Task: estimate the r2SCAN result for AgGaTeSe (I212121).
Answer: r2SCAN electronic dielectric constant 8.82

Q: What does r2SCAN give for the (031) surface of Y3Cu2Ga9 (Immm)?
A: The γ_surf is 1.12 J/m^2.

Q: What does r2SCAN give for LaCu3Ni4O12 (Im-3)?
A: The calculated bandgap energy is 0.00 eV.

Task: estimate the r2SCAN result for La2Ir2In (C2/c).
Answer: mean atomic volume 23.9 Å^3/atom

Task: estimate the r²SCAN+rVV10 result for BaMn2O4 (P21/c).
Answer: largest local moment 3.08 Bohr magnetons, volume magnetization μ0M 0.00 T and min(E_non-FM) − EFM -131 meV per magnetic atom

Q: What does r2SCAN give for BaSr4Au2O8 (I4/mmm)?
A: The heat of formation is -2.19 eV/atom.

Task: estimate the r2SCAN result for the (011) surface of Sc5As2Se (Pnma).
Answer: r2SCAN energy change on adsorption of H2 without dissociation -0.27 eV

Task: estimate the r2SCAN result for a (111)-oriented surface of tetragonal Ta5Si3.
Answer: E_vac − EF 4.33 eV

Q: What does r2SCAN give for CaLa17Sc6O36 (P1) (remark: the magnetic order is undecided)?
A: The total magnetic moment per atom is 0.02 μ_B/atom.

Q: What does r2SCAN give for an interstitial Cl atom in YTa2N4 (Cmcm) (remark: with one N atom pushed out of its site, with the framework broken)?
A: The binding energy Eb of one inserted Cl atom is -4.83 eV.

Q: What does r²SCAN+rVV10 give for α-BaZr(PO4)2?
A: The bulk modulus B0 is 61 GPa.

Q: What does r²SCAN+rVV10 give for K3NaW2O8 (C2/c)?
A: The mass per unit volume is 4.56 g/cm^3, the decomposition energy ΔEd (compound minus competing phases) is 4 meV atom⁻¹ and the energy of cohesion is 5.48 eV/atom.

When Ca (Fm-3m) is measured, the density is 1.55 g/cm³ (fc cubic, 293 K) and the cohesive energy is 1.84 eV per atom (fcc, 0 K).
Task: estimate the r²SCAN+rVV10 result for fcc Ca (Fm-3m).
Answer: mass per unit volume 1.56 g/cm^3, decomposition energy ΔEd (compound minus competing phases) 0 meV atom⁻¹, energy of cohesion 2.21 eV/atom and DOS at the Fermi level 1.24 per eV per atom

Q: What does HSE06 give for Ge4Te3Se (P-1)?
A: The calculated lowest direct bandgap is 0.92 eV.

Task: estimate the the study of adsorption in HSE06+D4 (starting from r²SCAN's structures) result for a (110)-oriented surface of Ga8SbAs7 (F-43m) (remark: on one of two sides that nearly tie).
Answer: oxygen adsorption energy E_ads at the HSE06-D4 level 1.01 eV, sulfur adsorption energy E_ads at the HSE06-D4 level -0.15 eV and HSE06+D4 adsorption energy difference (O minus S) 1.162 eV

Task: estimate the r²SCANh result for LiTlZnS2 (I-4m2).
Answer: total magnetic moment per atom 0.00 μ_B/atom